[r²SCAN] O₇SSrTa (space group P1̄): volume = 14 A^3/atom
[r2SCAN+rVV10] Bi₂O₅Zr (space group C2): volume = 15 A^3/atom
[r2SCAN+U] Mn2WO6 (space group Cm): volume = 14 A^3/atom
[r2SCAN+rVV10] Ga2SiS5 (space group Cmc21): volume = 21 A^3/atom
[r²SCAN] GaNTi (space group P3m1): volume = 12 A^3/atom
[r²SCAN] Fe3Ga5O12 (space group Pm): volume = 11 A^3/atom
[r²SCAN] Cd₃IrO₆ (space group P2₁/c): volume = 12 A^3/atom
[r²SCAN] Ba₃GaN₄Ti (space group C2/c): volume = 20 A^3/atom
[r²SCAN] BGa₆ (space group P1̄): volume = 18 A^3/atom
[r2SCAN+U] rhombohedral O₁₂S₃V₂: volume = 13 A^3/atom
[r2SCAN+rVV10] ZnAl2TaS6 (space group Pmc21): volume = 18 A^3/atom
[r²SCAN] AuF₆Y (space group C2/c): volume = 15 A^3/atom